| formula | symmetry | system | theory | remark | ionization potential [eV] |
|---|---|---|---|---|---|
| SiO₂ (silica) | - | (0001)-oriented slab, roughly 9 angstroms thick | revTPSS | - | 8.44 |
| InGaPAs(11-20) | R3m | d_slab = 6.1 Å | GGA-PBEsol | - | 5.12 |
| ScAlN₂(11-20) | P3m1 | d_slab = 8.3 Å | LDA | - | 4.60 |
| Cd₂HgSTe₂(010) | Imm2 | d_slab = 8.9 Å | r²SCAN | - | 5.43 |
| Pb₄SnSe₄Te(11-20) | R3m | d_slab = 6.5 Å | GGA-PBEsol | - | 4.47 |
| InGaAlAs₃(010) | Imm2 | d_slab = 8.3 Å | PBE0@PBE | - | 5.75 |
| Sn₃SiS₈ | - | neutral S vacancy defect (VS) (site 2 of 3) in a sheet, 24-atom supercell | HSE06@PBE | doubtful | 6.15 |
| HInO2 | Pmn21 | (100) surface, 11.7 Å film | GGA-PBE | - | 6.34 |
| AgCrS₂ (silver chromium disulfide) | R3m | (11-20) face, d_slab = 6.9 Å | GGA-PBEsol | - | 4.81 |
| Janus SnSSe | - | 2D form, 5-layer slab | LDA | doubtful | 6.54 |
| Pb₂SeTe(110) | P4mm | d_slab = 6.3 Å | GGA-PBEsol | - | 4.47 |
| PbSnO2 | P21/m | sheet, 1 layer | r2SCAN+rVV10 | - | 4.90 |
| GeSi2 | P-3m1 | (11-20) surface, 5.8 Å film, hydrogen-capped | SCAN | - | 4.97 |
| In5P3As2 | I-4m2 | (100) surface, 8.6 Å film | TPSS | - | 5.04 |
| BiSbSe₂Te | R-3m | 2D form, 3-layer slab | rVV10 | - | 5.34 |
| zinc-blende aluminum phosphide(110) | - | d_slab = 5.8 Å | GGA-PBEsol | - | 5.59 |